Simulation summary

PBEsol predicts that MnPt2CoB2 (Cm) has a DOS within ~0.2 eV of EF of 0.738 states/eV per atom and a spin polarization P close to the Fermi level of -25.39 %. PBE gives a 2D sheet of Bi2As2SeTe2S3 (remark: doubtful) an electron affinity of 4.96 eV. MS2 predicts that TiOHCl (Pmm2) has a total magnetic moment per atom of 0.10 μB per atom. PET-OMAD-S (machine-learned potential) gives WVSi2 (Pmm2) a formation energy from the elements of -0.25 eV atom⁻¹.